First-principles data

r²SCAN+rVV10 run on K₂Au₂UTe₄ (space group No. 12) finished: density-of-states mass of conduction electrons = 7.0 m_0, 300 K effective density of conduction-band states N_C = 4.7e+20 cm^-3, separation between the lowest conduction band and the next one of the same spin = 0.18 eV, effective mass of a hole (m*_h) = 0.64 m_0, hole density-of-states effective mass = 1.5 m_0, valence-band effective DOS at 300 K = 4.5e+19 cm^-3
DFT-r2SCAN run on ZrTaNbIr (space group No. 216) finished: C_abs/V of a small sphere in water (400–700 nm) = 11 μm²/μm³, C_abs/V of a small sphere in water (700–1350 nm) = 3.2 μm²/μm³
r²SCAN shifted to the HSE06 gap run on YbY₂S₄ (space group No. 122) finished: RI at 589 nm (polarization ⊥ c) = 3.27, c-axis refractive index at 589 nm = 3.63
DFT-r2SCAN run on VGe (space group No. 63) finished: worst-axis ρ_0λ = 130 ×10⁻¹⁶ Ω m²
r²SCAN+U run on Fr2Np3O8(TeO3)2 (space group P-1) finished: principal component of the electric field gradient at the francium site = -15.2 ×10²¹ V/m², EFG asymmetry parameter η at the Fr site = 0.66, principal component of the electric field gradient at the tellurium site = -46.2 ×10²¹ V/m², EFG asymmetry parameter η at the Te site = 0.20
DFT-r2SCAN run on K5(AsO4)F2 (space group Amm2) finished: VB1–VB2 splitting = 0.00 eV
DFT-r2SCAN run on TlLa₃O₆ (space group No. 36) finished: principal component of the electric field gradient at the thallium site = -23.6 ×10²¹ V/m², EFG asymmetry parameter η at the Tl site = 0.57
DFT-r2SCAN run on MgFe₄Rh₅ (space group No. 123) finished: elastic constant C11 = 293 GPa, elastic constant C12 = 148 GPa, elastic constant C13 = 131 GPa, elastic constant C33 = 280 GPa, elastic constant C44 = 114 GPa, elastic constant C66 = 112 GPa
DFT-r2SCAN run on AuAlS₂ (space group No. 5) finished: mean Bader basin volume V_Bader of Au = 25.0 Å3, mean Bader basin volume V_Bader of Al = 5.3 Å3, mean Bader basin volume V_Bader of S = 29.9 Å3
DFT-r2SCAN run on Sc₃Ru₂PdSn₃ (space group No. 189) finished: worst-axis ρ_0λ = 24.5 ×10⁻¹⁶ Ω m²
DFT-r2SCAN run on Ba2MnS3F2 (space group Pnma) finished: effective electron mass in the a direction = 4.3 m_0, electron effective mass along the c axis = 26 m_0
r²SCAN+U+rVV10 run on NaCuNpBr6 (space group P-31c) finished: magnetization = 0.13 T